DFT results

compound	space group	case	functional	remark	absorption index k at 193 nm
InTaO4	C2/m	-	DFT-PBEsol	doubtful: two programs disagree under PBEsol	1.350
In2GaN3	P31m	neutral Ga vacancy (V_Ga), supercell of 36 atoms	HLE17	doubtful	1.067